First-principles data

formula	space group	case	functional	remark	result
NbBiBa₂O₆	I4/m	Zr substitutional on Nb, 1 in 4	PET-OMat-S (machine-learned potential)	-	substitution energy -1.05 eV
CuSrBaGe	R3m	(112̄0) slab, 6.5 Å film	r2SCAN+rVV10	-	density of states within about 0.2 eV of the Fermi level 0.575 states/eV per atom
Ba3Au	R-3m	(11-20) surface, 6.9 Å film	HSE	-	work function 2.35 eV
CuAg₃Au₁₂	P4/mmm	-	BEEF-vdW	-	density of states within about 0.4 eV of the Fermi level 0.286 states/eV per atom
Pd₅ScTe	P4/mmm	Br substitutional on Te, 1 in 4	r²SCAN	-	density of states within about 0.4 eV of the Fermi level 0.382 states/eV per atom
In₂Zn₄Zr₃	C2/m	-	HSE	-	theoretical band gap 0.00 eV
Hf₈C₅N₃	R3̄m	neutral vacant C site (site 2 of 3), 32-atom cell, from the pure elements	GGA-PBEsol	-	formation energy 1.69 eV
InGaB2N4	I-42m	neutral In vacancy, 32-atom cell, from the pure elements	OFR2	doubtful: it includes the strain energy of another functional's geometry	formation energy 3.13 eV
tetragonal perovskite HfSrO₃	-	In substitutional on Sr, 1 in 8	TM	-	net spin moment of the cell 1 μB; largest spin moment on one atom 0.383 μB
MnRb₂I₆	Fm3̄m	(111) slab, 19.2 Å film	HSE	-	largest spin moment on one atom 4.061 μB
Fr3Bi	-	(110) film, about 10 Å thick, with Li for the outermost Fr	HISS	-	theoretical band gap 0.00 eV
RbPO₃	P2₁/c	Cs substitutional on Rb, 1 in 8	r²SCAN	-	substitution energy 0.03 eV
Au₆Sr₂Ge₃	P31m	Ag substitutional on Au (3-fold site), 1 in 18	r²SCAN	-	density of states within about 0.4 eV of the Fermi level 0.368 states/eV per atom
Sn₂AgPdLa	P4/nmm	(100) slab, 6.8 Å film	r2SCAN+SOC	-	work function 3.88 eV
InCo₂Hf₂	-	film, in (100) orientation,, about 7 Å thick (on the ordered crystal's own axes)	GGA-PBEsol	-	work function 3.78 eV
Ga₄Ti₂La	-	film, in (100) orientation,, about 14 Å thick (on the ordered crystal's own axes), with Zn for the outermost Ga	HSE	-	theoretical band gap 0.00 eV